Simulation summary

Calculations on tetragonal InSc5Zn4 (space group P4/mmm, No. 123) with DFT-r2SCAN yield a bulk elastic modulus of 80 GPa.
Calculations on Sc3S2 (space group R-3c) with DFT-r2SCAN yield a Sc 3d partial density of states at the Fermi level per eV per Sc atom of 1.01 and a S 3p partial density of states at the Fermi level per eV per S atom of 0.067.
Calculations on monoclinic C3Hf4Sb3Ti2 (space group C2/c, No. 15) with DFT-r2SCAN yield an ω_p of 4.29 eV, an rms electron group velocity at E_F of 4.93 ×10⁵ m/s, a ρ_0 × λ of 13.7 ×10⁻¹⁶ Ω m², a lowest free-carrier plasma energy of 3.17 eV, a maximum Drude plasma frequency of 4.76 eV and a figure of merit ρλ along the optimal transport axis of 11.2 ×10⁻¹⁶ Ω m².
Calculations on tetragonal Mg4Sn2Sr (space group P42/mnm, No. 136) with DFT-r2SCAN yield an absorptive part ε_2 of the interband dielectric function averaged from 800 to 2500 nm of 28.
With r2SCAN+U, we obtain for trigonal K3O8P2V (space group P-3m1, No. 164) an average net Bader charge per K atom of 0.87 e, an average net Bader charge per V atom of 2.08 e, an average net Bader charge per P atom of 3.87 e and an average net Bader charge per O atom of -1.55 e.
With r2SCAN+rVV10, we obtain for monoclinic C2H7B7ClIP2 (space group P21/c, No. 14) a first-neighbor distance r(C–H) of 1.09 angstrom, a first-neighbor distance r(H–B) of 1.18 angstrom, a first-neighbor distance r(C–B) of 1.61 angstrom, a shortest B–B distance of 1.73 angstrom, a first-neighbor distance r(B–Cl) of 1.79 angstrom and a first-neighbor distance r(C–P) of 1.87 angstrom.
Calculations on Y3Sc4Ir4 (space group Immm) with DFT-r2SCAN yield an absorptive part ε_2 of the interband dielectric function averaged from 800 to 2500 nm of 35.
Calculations on Sr3Mg11 (space group Immm) with DFT-r2SCAN yield an absorption cross section per particle volume (C_abs/V) for a small sphere immersed in water, 400 to 700 nm of 20 μm²/μm³ and an absorption cross section per particle volume (C_abs/V) for a small sphere immersed in water, 700 to 1350 nm of 3.3 μm²/μm³.
Calculations on orthorhombic FeO4SiZn (space group Cmcm, No. 63) with r2SCAN+U yield a bulk elastic modulus of 158 GPa.
With DFT-r2SCAN, we obtain for LiMn3S6 (space group C2/m) a number of electrons in occupied 3d states per Mn atom of 5.2, an occupied Mn 3d band center relative to the Fermi level of -3.93 eV, a number of electrons in occupied 3p states per S atom of 4.7 and an occupied S 3p band center relative to the Fermi level of -3.50 eV.
With DFT-r2SCAN, we obtain for monoclinic Ca3P6Pa2Pu (space group C2/m, No. 12) a saturation magnetic polarisation J_s of 0.23 T and an electron spin polarisation at ε_F of 61 %.
With DFT-r2SCAN, we obtain for Ru2MnGa (space group P4/mmm) an avg. Bader vol. (Ru) of 16.3 Å³, an avg. Bader vol. (Mn) of 9.9 Å³ and an avg. Bader vol. (Ga) of 11.0 Å³.
Calculations on tetragonal NZr2 (space group I41/amd, No. 141) with DFT-r2SCAN yield an ε_2^inter(3 eV) of 13 and an ε_2^inter(5 eV) of 5.4.
With DFT-r2SCAN, we obtain for orthorhombic AcPbPt2 (space group Pmma, No. 51) an average net Bader charge per Ac atom of 1.74 e, an average net Bader charge per Pt atom of -0.81 e and an average net Bader charge per Pb atom of -0.12 e.
Calculations on NaMnGeF5 (space group C2/c) with r2SCAN+U yield a maximum sphere-projected spin moment of 4.29 Bohr magnetons, a mean spin-splitting energy over the uppermost 1 eV of the occupied bands of 0.044 eV, a mean spin-splitting energy over the first 1 eV of the unoccupied bands of 0.027 eV and a ΔE (lowest non-altermagnetic order minus lowest altermagnetic order) of 0.0 meV per magnetic atom.
Calculations on monoclinic Cd2Cl9Cs3Cu (space group C2/m, No. 12) with r2SCAN+U+rVV10 yield a convex hull distance ΔE_hull of 19 meV atom⁻¹ and a D_calc of 4.12 g/cm³.